compound; space group; functional; magnetic moment per atom [Bohr magnetons per atom]
La4IrSi; P21/m; r2SCAN meta-GGA; 0.1
tetragonal Ni2Co5Fe; I4/mmm; r2SCAN meta-GGA; 1.7